DFT results

Crystal; System; Method; Remark; Result
amorphous HfO2 with 6.7 OH per nm²; "reaction O-H* + Hf(NMe2)4 → O-Hf(NMe2)3* + HNMe2 (Hf(NMe2)4 = tetrakis(dimethylamido)hafnium) at a full inhibitor layer of octylphosphonic acid (bound by OctPO3H2 + OH* → PC8H17O3* + H* + H2O; 5.0 per nm²), 1.19 nm² cell, gas at 10 Pa"; transition-state theory on HSE06-D3(BJ)//r2SCAN+rVV10; "not checked against measurements; from a constrained structure, not a true saddle; one patch of a glass that a learned potential made; the final products' energy is unknown; the reference layer relaxed to a lower form; with estimated vibrations"; "log₁₀ of the net reaction rate per surface site (s⁻¹) at 150 °C, side reactions ignored -187.9; log₁₀ of the net reaction rate per surface site (s⁻¹) at 250 °C, side reactions ignored -153.0; log₁₀ of the net reaction rate per surface site (s⁻¹) at 350 °C, side reactions ignored -129.3"
amorphous SiO₂ with 4.1 OH/nm²; "reaction O-H* + HfCl4 → O-HfCl3* + HCl at a full inhibitor layer of (dimethylamino)dimethyl(3,3,3-trifluoropropyl)silane (bound by SiMe2(C2H4CF3)(NMe2) + H* → SiC5H10F3* + C2H7N; 2.1 per nm²), lateral cell area: 1.45 nm²"; r2SCAN+rVV10; "not checked against measurements; one patch of a glass that a learned potential made; the slab has a lower form"; "transition-state energy referenced to the reactants at infinite separation 0.19 eV; energy barrier with respect to the adsorbed state 0.87 eV; ΔETS, inhibited minus uninhibited surface, each at its best site 0.92 eV; ΔE, separated reactants → adsorbed products -0.10 eV; E(separated products) − E(separated reactants) 0.15 eV"
OH-terminated disordered RuO₂ layer on Ru(0001) at 3.8 OH/nm², modelling native ruthenium oxide; "H2O adsorbed on a full inhibitor layer of (dimethylamino)trimethylsilane (bound by SiMe3(NMe2) + H* → SiC3H9* + C2H7N; 2.5 per nm²), lateral cell area: 1.57 nm²"; transition-state theory on r2SCAN+rVV10; "this method missed its lab check on layers' densities and losses; one patch of a glass that a learned potential made"; "activation energy for molecular desorption from the Arrhenius equation at 250 °C 0.87 eV; log10 of the prefactor of molecular desorption in s⁻¹ at 250 °C 17.2; log10 of the molecular desorption rate constant in s⁻¹ at 150 °C 6.8; log10 of the molecular desorption rate constant in s⁻¹ at 250 °C 8.8; log10 of the molecular desorption rate constant in s⁻¹ at 350 °C 10.1; log10 of the molecular desorption rate constant in s⁻¹ at 450 °C 11.1"
W (110), bare; "reaction Ru(EtCp)2 → C14H17Ru* + H* (by C-H scission; Ru(EtCp)2 = bis(ethylcyclopentadienyl)ruthenium) at a full inhibitor layer of aniline (bound by aniline → C6H6N* + ½ H2; 2.7 per nm²), less one molecule per cell,, lateral cell area: 1.48 nm²"; optB88-vdW//r2SCAN+rVV10; "not checked against measurements; a spectator ligand has slipped on or left its metal"; ΔE, separated reactants → adsorbed products -1.06 eV
amorphous MoO3 with 4.1 OH per nm² (a model of molybdenum's native oxide); "reaction [C4H10O3P]* + Ru(tmm)(CO)3 → [C4H10O3P]Ru(tmm)(CO)2* + CO (Ru(tmm)(CO)3 = tricarbonyl(trimethylenemethane)ruthenium) at a full inhibitor layer of butylphosphonic acid (bound by BuPO3H2 + OH* → PC4H10O3* + H2O; 3.4 per nm²), 1.46 nm² cell, gas at 10 Pa"; transition-state theory on HSE06-D3(BJ)//r2SCAN+rVV10; "not checked against measurements; an unconfirmed saddle; one patch of a glass that a learned potential made; with estimated vibrations"; "Arrhenius activation energy of the surface reaction starting from the adsorbed state at 250 °C 1.86 eV; log10(k/s⁻¹) from the adsorbed state at 250 °C -3.9; log10 of the rate constant of the reverse reaction in s⁻¹ at 250 °C 8.2; log10 of the reaction probability at 250 °C -17.5"
amorphous Al₂O₃ (7.2 OH per nm²) after chemisorption of Mo(PhEt)2 as O-Mo(PhEt)(PhEt·H)* at O-H* sites, with no ligand released; reaction Mo(PhEt)(PhEt·H)* + H2 → MoH(PhEt)* + PhEt·H2, cell footprint 2.22 nm², gas pressure set to 10 Pa; transition-state theory on r2SCAN+rVV10; "not checked against measurements; a lower path may exist; a spin crossing wasn't calculated; a structure isn't fully relaxed; an unconfirmed saddle; its electronic state is in doubt; one patch of a glass that a learned potential made; the saddle may be that of another motion; the slab has a lower form; with estimated vibrations"; "log₁₀ of the net reaction rate per surface site (s⁻¹) at 150 °C, side reactions ignored -13.6; log₁₀ of the net reaction rate per surface site (s⁻¹) at 250 °C, side reactions ignored -9.4; log₁₀ of the net reaction rate per surface site (s⁻¹) at 350 °C, side reactions ignored -6.7; log₁₀ of the net reaction rate per surface site (s⁻¹) at 450 °C, side reactions ignored -4.9"
uncovered cubic TaN(100) in a distorted form; "reaction MoCl5 → MoCl4* + Cl* at a full inhibitor layer of butylphosphonic acid (bound by BuPO3H2 → PC4H10O3* + ½ H2; 5.2 per nm²), less one molecule per cell,, cell footprint 1.54 nm², gas pressure set to 10 Pa"; transition-state theory on optB88-vdW//r2SCAN+rVV10; "not checked against measurements; each molecule is taken to wait as the bound ion; from a constrained structure, not a true saddle; the ideal slab's distortion is peculiar to this cell; the reference layer relaxed to a lower form; the top may be a constrained point on the way into the layer; with estimated vibrations"; log10 of the rate constant of the reverse reaction in s⁻¹ at 400 °C 4.4
hydroxylated m-ZrO₂(1̄11) slab carrying 4.5 bridging OH per nm²; "reaction C2H5O* + H2O → EtOH + OH* at a full inhibitor layer of ethanol (bound by EtOH + OH* → C2H5O* + H2O; 4.5 per nm²), cell footprint 1.33 nm², gas pressure set to 10 Pa"; transition-state theory on rev-vdW-DF2//r2SCAN+rVV10; "r2SCAN+rVV10 missed its lab check on layers' densities and losses; a lower path may exist"; "Arrhenius activation energy of the surface reaction starting from the adsorbed state at 250 °C 0.77 eV; log10(k/s⁻¹) from the adsorbed state at 250 °C 5.5; log10 of the reaction probability at 250 °C -1.9"
Ru (0001), bare; "H2O adsorbed on a full inhibitor layer of pivalic acid (bound by tBuCOOH → C5H9O2* + ½ H2; 3.8 per nm²), lateral cell area: 1.57 nm²"; r2SCAN+rVV10; -; "dipole moment change per cell upon adsorption (positive end outward = positive) 0.14 e Å; work function change upon adsorption -0.17 eV; ΔE_ZPE of adsorption 0.12 eV; ΔS_ads (harmonic, 250 °C, 1 bar) -157 J/(mol K)"
TiN(100) (clean surface); "reaction Ru(tmm)(CO)3 → Ru(tmm)(CO)2* + CO* (Ru(tmm)(CO)3 = tricarbonyl(trimethylenemethane)ruthenium) at a full inhibitor layer of isopropanol (bound by iPrOH → C3H7O* + ½ H2; 5.0 per nm²), less one molecule per cell,, lateral cell area: 1.78 nm²"; rev-vdW-DF2//r2SCAN+rVV10; "not checked against measurements; from a constrained structure, not a true saddle; its electronic state is in doubt; the top may be a constrained point on the way into the layer"; energy barrier with respect to the adsorbed state 1.55 eV
(3 NH₂ + 1 NH₃) per 4 top Al atoms on AlN(0001); reaction Mo(PhEt)2 → Mo(PhEt)* + PhEt (Mo(PhEt)2 = bis(ethylbenzene)molybdenum), lateral cell area: 1.00 nm²; HSE06-D3(BJ)//r2SCAN+rVV10; "r2SCAN+rVV10 missed its lab check on barriers; a higher saddle may lie on the way; a lower path may exist; an unconfirmed saddle; the polar slab has an unscreened field"; energy barrier with respect to the adsorbed state 2.14 eV
bare TiN(100) versus amorphous Si3N4 with 4.3 NH2 and 4.3 NH per nm²; initial uptake of trihydrido(trimethylamine)aluminium with no inhibitor, precursor at 10 Pa; transition-state theory on r2SCAN+rVV10 (no better than guessing on published processes); "this method missed its lab check on sticking probabilities; first steps on ideal surfaces, not a film's selectivity; one patch of a glass that a learned potential made; the slab has a lower form; this approach missed its lab check on selectivity; uptake on TiN(100) may be too high"; "base-10 logarithm of the TiN(100)-to-Si₃N₄ uptake rate ratio at 150 °C 0.0; base-10 logarithm of the TiN(100)-to-Si₃N₄ uptake rate ratio at 250 °C 0.0; base-10 logarithm of the TiN(100)-to-Si₃N₄ uptake rate ratio at 350 °C -0.2"
bare Co(0001); "reaction Ru(acac)2(CO)2 → C12H13O6Ru* + H* (by C-H scission; Ru(acac)2(CO)2 = bis(acetylacetonato)dicarbonylruthenium), 1.47 nm² cell"; optB88-vdW//r2SCAN+rVV10; "r2SCAN+rVV10 missed its lab check on barriers; a higher saddle may lie on the way; an unconfirmed saddle"; transition-state energy referenced to the reactants at infinite separation -1.36 eV
bare tetragonal W2N(001), of the β-Mo2N type; Mo(CO)6 adsorbed, 1.46 nm² cell; RPBE//r2SCAN+rVV10; "not checked against measurements; a lower, reacted state exists; its electronic state is in doubt; the slab has a lower form"; non-dissociative adsorption energy (negative if bound) -0.96 eV
amorphous WO3 with 4.1 OH per nm² (a model of tungsten's native oxide) versus amorphous Si3N4 with 4.3 NH2 and 4.3 NH per nm²; initial uptake of bis(acetylacetonato)dioxomolybdenum with no inhibitor, precursor pressure at the surface 10 Pa; transition-state theory on rev-vdW-DF2//r2SCAN+rVV10 (no better than guessing on published processes); "this method missed its lab check on sticking probabilities; first steps on ideal surfaces, not a film's selectivity; one patch of a glass that a learned potential made; the limits are for a further step that takes 1 s or no time; the slab has a lower form; this approach missed its lab check on selectivity; uptake on Si3N4 may be too low; uptake on oxidised W is rough"; "lower-bound log₁₀ uptake-rate ratio, oxidised W/Si₃N₄, at 250 °C -2.1; lower-bound log₁₀ uptake-rate ratio, oxidised W/Si₃N₄, at 350 °C -4.1; upper limit of lg(R_W,ox/R_Si₃N₄) at T = 250 °C -0.6; upper limit of lg(R_W,ox/R_Si₃N₄) at T = 350 °C -0.6"
(0001)-oriented 4H-SiC whose topmost Si atoms each carry one OH; reaction Ru(dmbd)(CO)3 → Ru(dmbd)(CO)2* + CO (Ru(dmbd)(CO)3 = tricarbonyl(2,3-dimethylbutadiene)ruthenium), lateral cell area: 0.98 nm²; HSE06-D3(BJ)//r2SCAN+rVV10; "r2SCAN+rVV10 missed its lab check on barriers; from a constrained structure, not a true saddle; on the hexagonally stacked one of this polytype's two terraces"; "energy barrier with respect to the adsorbed state 2.07 eV; transition-state energy referenced to the reactants at infinite separation 1.45 eV"
Mo (110), bare; "reaction MoCl5 → MoCl4* + Cl* at a full inhibitor layer of iodoethane (bound by EtI → C2H5* + I*; 2.6 per nm²), less one molecule per cell,, cell footprint 1.54 nm², gas pressure set to 10 Pa"; transition-state theory on r2SCAN+rVV10; "not checked against measurements; an upper limit; the inhibitors move aside, over an unknown barrier; with estimated vibrations"; "log₁₀ of the net reaction rate per surface site (s⁻¹) at 250 °C, side reactions ignored 4.1; log₁₀ of the net reaction rate per surface site (s⁻¹) at 400 °C, side reactions ignored 4.1; log₁₀ of the net reaction rate per surface site (s⁻¹) at 550 °C, side reactions ignored 4.0"
β-Si3N4(0001) with 6.0 OH and 6.0 NH per nm², carrying the product of O-H* + Mo(PhEt)2 → O-Mo(PhEt)(PhEt·H)*; H2 adsorbed, 1.50 nm² cell; transition-state theory on ωB97M-V//r2SCAN+rVV10; "not checked against measurements; the reference surface relaxed to a lower form; the slab has a lower form"; "log10 of the molecular desorption rate constant in s⁻¹ at 150 °C 12.8; log10 of the molecular desorption rate constant in s⁻¹ at 250 °C 12.8; log10 of the molecular desorption rate constant in s⁻¹ at 350 °C 12.8; log10 of the molecular desorption rate constant in s⁻¹ at 450 °C 12.8"
Cu (111), bare; "reaction Hf(MeCp)2Me2 → Hf(MeCp)2Me* + Me* (Hf(MeCp)2Me2 = dimethylbis(methylcyclopentadienyl)hafnium) at a full inhibitor layer of butanethiol (bound by BuSH → C4H9S* + ½ H2; 6.1 per nm²), cell footprint 1.48 nm², gas pressure set to 10 Pa"; transition-state theory on optB88-vdW//r2SCAN+rVV10; "not checked against measurements; a higher saddle may lie on the way; a product has no bond to the surface, and might desorb; a surface atom is drawn up, over an unknown barrier; from a constrained structure, not a true saddle; the product can fall back, so it assumes a further step that takes 1 s; the top may be a constrained point on the way into the layer; with estimated vibrations"; "log₁₀ of the net reaction rate per surface site (s⁻¹) at 150 °C, side reactions ignored -35.1; log₁₀ of the net reaction rate per surface site (s⁻¹) at 250 °C, side reactions ignored -29.7; log₁₀ of the net reaction rate per surface site (s⁻¹) at 350 °C, side reactions ignored -27.1"
Si(100)-(2×1):H with one H per dimer atom; reaction Si-H* + Ru(acac)2(CO)2 → Si-Ru(acac)(CO)2* + Hacac (Ru(acac)2(CO)2 = bis(acetylacetonato)dicarbonylruthenium), lateral cell area: 2.36 nm²; rev-vdW-DF2//r2SCAN+rVV10; not checked against measurements; "ΔE, separated reactants → adsorbed products -0.60 eV; E(separated products) − E(separated reactants) -0.58 eV; desorption energy of the gaseous by-product 0.02 eV"
dimerized (100) face of Si₀.₅Ge₀.₅ (2×1 reconstruction, every dimer atom singly H-terminated); reaction Ge-H* + MoCl5 → Ge-MoCl4* + HCl, lateral cell area: 1.22 nm²; HSE06-D3(BJ)//r2SCAN+rVV10; "not checked against measurements; one random arrangement of the alloy"; "ΔE, separated reactants → adsorbed products -1.14 eV; E(separated products) − E(separated reactants) -0.99 eV; desorption energy of the gaseous by-product 0.15 eV"
bare TiSi₂ (C54) (001); "reaction C5H4N* + H2 → pyridine + H* at a full inhibitor layer of pyridine (bound by pyridine → C5H4N* + H*; 3.8 per nm²), lateral cell area: 1.57 nm²"; r2SCAN+rVV10; "this method missed its lab check on layers' densities and losses; other bonds change too; the slab has a lower form"; "ΔE, separated reactants → adsorbed products 0.50 eV; E(separated products) − E(separated reactants) 1.83 eV; desorption energy of the gaseous by-product 1.33 eV"
Mo(110) (clean) vs. a-Si₃N₄ (4.3 F per nm², 4.3 NH per nm²); initial uptake of bis(ethylbenzene)molybdenum with no inhibitor, precursor pressure at the surface 10 Pa; transition-state theory on r2SCAN+rVV10 (no better than guessing on published processes); "this method missed its lab check on sticking probabilities; first steps on ideal surfaces, not a film's selectivity; one patch of a glass that a learned potential made; the slab has a lower form; this approach missed its lab check on selectivity; uptake on Mo(110) may be too high; uptake on fluorinated Si3N4 is rough"; "log₁₀ of the Mo(110)-to-fluorinated Si₃N₄ uptake rate ratio at 150 °C 20.8; log₁₀ of the Mo(110)-to-fluorinated Si₃N₄ uptake rate ratio at 250 °C 18.2; log₁₀ of the Mo(110)-to-fluorinated Si₃N₄ uptake rate ratio at 350 °C 16.3"
amorphous Si2N2O with 1.7 NH2, 3.4 OH and 3.4 NH per nm²; "reaction O-[C3H9Si]* + Ru(EtCp)2 → O-Ru(EtCp)* + [C3H9Si]EtCp (Ru(EtCp)2 = bis(ethylcyclopentadienyl)ruthenium) at a full inhibitor layer of (dimethylamino)trimethylsilane (bound by SiMe3(NMe2) + H* → SiC3H9* + C2H7N; 2.5 per nm²), less one molecule per cell,, 1.18 nm² cell"; optB88-vdW//r2SCAN+rVV10; "not checked against measurements; a higher saddle may lie on the way; from a constrained structure, not a true saddle; its edge-sharing tetrahedra may be unusually reactive; one patch of a glass that a learned potential made; the slab has a lower form"; "transition-state energy referenced to the reactants at infinite separation 2.93 eV; energy barrier with respect to the adsorbed state 3.91 eV"